Calculated properties

| formula | space group | case | theory | result |
|---|---|---|---|---|
| AlB2-type ScB2 | - | lead dopant on a scandium site, 1 in 8 | PBEsol | density of states N(E) averaged over approximately E_F ± 0.4 eV 0.312 states/eV per atom |
| Hf5Ge3 | No. 193 | antimony dopant on a germanium site, 1 in 12 | N12 | density of states N(E) averaged over approximately E_F ± 0.4 eV 0.542 states/eV per atom |
| Ti2TaNbCo12 | P4/mmm | neutral Co vacancy (next to 8 Co, 2 Ta and 2 Ti), 32-atom cell | r2SCAN+rVV10 | density of states N(E) averaged over approximately E_F ± 0.4 eV 0.700 states/eV per atom; spin polarization ratio near the Fermi energy -82.73 %; net spin magnetization integrated over the cell 17.08 μB; maximum local spin moment 1.457 μB |
| ScCu5 | F-43m | - | HSE06 | density of states N(E) averaged over approximately E_F ± 0.4 eV 0.424 states/eV per atom |